| crystal | case | functional | remark | result |
|---|---|---|---|---|
| substrate-free ZrO2 film with a thickness of 6 cation layers, cut parallel to the (010) plane of the polar Pca21 crystal | P ∥ c, 1 H2O(ads) per face, 27 Å² cell | one-shot HSE06 on r²SCAN+rVV10 orbitals and geometries | this method missed its lab check; sensitive to the arrangement of H; the k-mesh can miss a band edge | ionization energy from the bulk VBM averaged over both surfaces 7.66 eV |
| a free-standing (100) film of 6 cation layers cut from polar orthorhombic (Pca21) Hf0.5Zr0.5O2 | polar axis c, Hf and Zr in alternate planes, with 1 × (O added as a peroxide) on each face per 26 Å² cell | one-shot HSE06 on r²SCAN+rVV10 orbitals and geometries | not checked against measurements; the k-mesh can miss a band edge | ionization potential of the positively poled surface 8.02 eV; ionization potential of the negatively polarized surface 8.20 eV; EA (positive polar face) 2.65 eV; E_ea (negatively polarised face) 2.83 eV; computed energy gap (counting any surface states) 5.37 eV |
| unsupported 6-cation-layer HfO2 (110) slab cleaved from the tetragonal P42/nmc phase | indexed using lattice parameters 3.6, 3.6 and 5.2 Å, 1×2 simulation cell, nothing adsorbed, symmetry-restricted geometry | one-shot HSE06 on r²SCAN+rVV10 orbitals and geometries | not checked against measurements; keeps its phase only while its symmetry is held; the k-mesh can miss a band edge | VBM depth below the mean vacuum level of the two faces 8.87 eV; electron affinity averaged over both surfaces 3.43 eV; computed energy gap (counting any surface states) 5.44 eV |
| a free-standing (111) film of 5 cation layers cut from cubic (fluorite, Fm-3m) CeO2 | with 1 NH3 taken up on each face per 51 Å² cell | r²SCAN+rVV10 | not checked against measurements; sensitive to the arrangement of H; the k-mesh can miss a band edge | VBM depth below the mean vacuum level of the two faces 5.37 eV; electron affinity averaged over both surfaces 3.24 eV; computed energy gap (counting any surface states) 2.13 eV |
| unsupported (10-10) nanosheet of 8 cation layers taken from the wurtzite polymorph of AlN (P6_3mc) | nothing adsorbed on either face | one-shot HSE06 on r²SCAN+rVV10 orbitals and geometries | not checked against measurements; the k-mesh can miss a band edge | VBM depth below the mean vacuum level of the two faces 6.46 eV; electron affinity averaged over both surfaces 2.46 eV; computed energy gap (counting any surface states) 4.00 eV |
| unsupported (11-20) nanosheet of 14 cation layers taken from the wurtzite polymorph of ZnO (P6_3mc) | nothing adsorbed on either face | one-shot HSE06 on r²SCAN+rVV10 orbitals and geometries | this method missed its lab check; the k-mesh can miss a band edge | ionization energy from the bulk VBM averaged over both surfaces 7.31 eV |
| a free-standing (110) film of 4 cation layers cut from rutile (P42/mnm) TiO2 | at +2% biaxial strain, bare | HSE06 on r²SCAN+rVV10 geometries | not checked against measurements; the k-mesh can miss a band edge | VBM depth below the mean vacuum level of the two faces 8.34 eV; electron affinity averaged over both surfaces 4.54 eV; computed energy gap (counting any surface states) 3.80 eV |